Simulation summary

According to DFT-HSE06, As4 Co1 Zr2 (P-4m2) has a lowest optical-branch frequency at the BZ center (negative for an imaginary mode) of 94.18 cm-1.
At the rVV10 level, Y2CBr2 (R-3m) (+3.6% shear strain between [11-20] and [0001]) shows a lowest optical-branch frequency at the BZ center (negative for an imaginary mode) of 74.14 cm-1.
At the HSE12 level, Nb1 Pd1 Ta1 (P4/nmm) shows an atomic volume of 16.8 Å³/atom.
At the DFT-r2SCAN level, C7 Ge5 Ti2 (R3m) shows a CBM effective mass of 0.56 m₀.